Calculated properties

- beryllium diphosphide (BeP2) [C2/c], indium atom occupying a phosphorus lattice site (site 2 of 5), 1 of 32 replaced: r²SCAN substitution energy 2.37 eV